Q: What does PBEsol give for AuGa6La (P4/mmm)?
A: The mean atomic volume is 19.5 A^3/atom.

Task: estimate the PET-OMAD-S (machine-learned potential) result for the neutral point defect Pt_{Ge} (next to 3 Pd and 6 Pt) in GePdPt (P31m) (27-atom simulation cell, with respect to the elemental phases).
Answer: defect formation enthalpy ΔH_f 2.64 eV